Calculated properties

At the DFT (r2SCAN) level, the Ba3Er2Cu2PtO10 (11-1) surface in C2/m (O termination above BaCu) (remark: 4f moments left out) shows a local moment on the copper atoms nearest the surface of 0.52 Bohr magnetons.

At the hybrid DFT (HSE06) level, a Si substitutional on P in SrCa4P8 in C2/m (site 4i at 0.45 0 0.34) shows an ε(0/+) − E_v of 0.05 eV, a donor ionization energy (0/+) of 1.82 eV, an acceptor ionization energy (−/0) of 0.05 eV and an E_c − ε(−/0) of 1.82 eV.

According to r²SCAN with HSE06 band edges, Sr vacancy in SrLaGaO4 in I4mm (remark: further charges may be stable) has an unpaired-spin count for q = +1 of 1, an unpaired-spin count for q = -1 of 1 and an unpaired-spin count for q = -2 of 0.00.

According to DFT (r2SCAN), a random alloy of Ba3Ta2.5Nb2.5O15 in P4/mbm has a mixing energy of -2.7 meV per atom, a regular-solution interaction parameter of -0.050 eV per shared site, a theoretical density of 6.97 g cm⁻³ and an excess volume over the linear Vegard interpolation between end members of 0.0 %.

At the DFT (r2SCAN) level, a random alloy of V3Ge0.25Ga0.75 in Pm-3n shows a cell volume per atom of 13.9 Å^3/atom.

At the DFT (r2SCAN) level, the tetragonal WO3 (101) surface in P4/nmm (half a plane of O termination above O, from the bulk band edges) shows an EA of 7.81 eV. In the lab, WO3 (P21/c) shows an electron affinity of 6.4 eV.

According to r²SCAN with HSE06 band edges, a N substitutional on O in BaSrMgSi2O7 in P21 (site 2a at 0.35 0.33 0.74) has an unpaired-spin count for q = +1 of 2, an unpaired-spin count for q = 0 of 1 and an unpaired-spin count for q = -1 of 0.00.

According to DFT (r2SCAN), the Y5Al3C4 (100) surface in P4/mbm (Y termination above Al) has a γ_surf of 1.53 J m⁻².

According to DFT (r2SCAN), the TlPrMo2O8 (112) surface in P4/nnc (O termination above O) has a γ_surf of 0.44 J m⁻².

According to DFT (r2SCAN), the double perovskite Ca2ScSbO6 (10-1) surface (O termination above O and O) has a γ_surf of 1.47 J m⁻².

According to r²SCAN with HSE06 band edges, a Ge substitutional on P in Ca5Al2P6 in Pbam (site 4h at 0.01 0.41 0.5) has an ε(0/+) − E_v of 0.19 eV, a donor ionization energy (0/+) of 1.00 eV, an acceptor ionization energy (−/0) of 0.67 eV and an E_c − ε(−/0) of 0.52 eV.

At the DFT (r2SCAN) level, a neutral Zn vacancy in ZnAlON in Pmc21 (Zn-rich) shows a formation energy without structural relaxation of 5.05 eV and a net magnetic moment change Δμ of 2 Bohr magnetons.

According to hybrid DFT (HSE06), the NiMnO2F2 (010) surface in P2/c (2 F termination above Ni, from the bulk band edges) has an E_vac − E_VBM of 7.61 eV.

At the DFT (r2SCAN) level, the AgZn2GaSe4 (001) surface in I-42m (half a plane of Zn termination above 2 Se) shows a directionally averaged tensile surface stress of -0.1 N/m.

At the r²SCAN with HSE06 band edges level, H at an interstitial site in MgSeO4 in Cmcm shows a 300 K emission peak width (FWHM) for capture of a VBM hole by the 0 charge state of 0.93 eV.

At the DFT (r2SCAN) level, the Ca3MnN3 (001) surface in Cmcm (Ca3MnN3 termination above Ca3MnN3, from the bulk band edges) shows an EA of 2.70 eV.